DFT results

compound & symmetry & system & method & remark & result \\
\hline
alpha-quartz GeO$_{2}$ & P3$_{1}$21, #152 & substitutional Y on the Ge site, charge 0, spin 1/2, about C1 symmetry, nucleus: Ge with 4 O at 1.73 to 1.81 Å, 1.81 Å from the atom with the most spin & DD-PBE0 on HSE06 geometries & a lower, rearranged state exists & nuclear quadrupole coupling constant C$_{Q}$ of ⁷³Ge -21.1 MHz; integrated spin magnetization in the atom's Voronoi volume -0.008 electrons \\
wurtzite AlN & - & substitutional Li on the Al site neighboring substitutional Ge on the Al site, charge 0, spin 1/2, about Cs symmetry, nucleus: Ge with 4 N at 1.82 to 1.89 Å, part of the defect, 4.93 Å from the atom with the most spin & HSE06 & - & nuclear quadrupole coupling constant C$_{Q}$ of ⁷³Ge 22.1 MHz; electric field gradient asymmetry parameter 0.27; integrated spin magnetization in the atom's Voronoi volume 0.001 electrons; local p-channel spin population (PAW-sphere projection) 0.001 electrons \\
alpha-quartz SiO$_{2}$ & - & interstitial Cu neighboring substitutional Ge on the Si site, charge +2, spin 1/2, about C1 symmetry, nucleus: Ge with 4 O at 1.68 to 1.81 Å, part of the defect, 2.84 Å from the atom with the most spin & r2SCAN on HSE06 geometries & - & nuclear quadrupole coupling constant C$_{Q}$ of ⁷³Ge -49.1 MHz; integrated spin magnetization in the atom's Voronoi volume 0.000 electrons \\
4H-SiC & P63mc & Ge on Si's site next to vanadium (V, which isn't a vacancy) on Si's site, 4H polytype, charge 0, spin 1/2, on the hexagonal site of Si and the quasi-cubic site of Si, about Cs symmetry, nucleus: Ge with 4 C at 1.95 to 1.97 Å, part of the defect, 3.14 Å from the atom with the most spin & DD-PBE0 on HSE06 geometries & - & nuclear quadrupole coupling constant C$_{Q}$ of ⁷³Ge -7.62 MHz; integrated spin magnetization in the atom's Voronoi volume -0.001 electrons \\
corundum (Al$_{2}$O$_{3}$) & - & substitutional Zr on the Al site neighboring substitutional Ge on the Al site, charge +1, spin 1/2, about C3 symmetry, nucleus: Ge with 3 O at 1.82 Å, part of the defect and with the most spin & HSE06 & this charge is never the stable one & nuclear quadrupole coupling constant C$_{Q}$ of ⁷³Ge 18.7 MHz; electric field gradient asymmetry parameter 0.00; integrated spin magnetization in the atom's Voronoi volume 0.378 electrons; net s-electron spin within the atom's projector augmented-wave sphere 0.259 electrons; local p-channel spin population (PAW-sphere projection) 0.110 electrons; d-orbital spin population in the atom's PAW sphere 0.005 electrons \\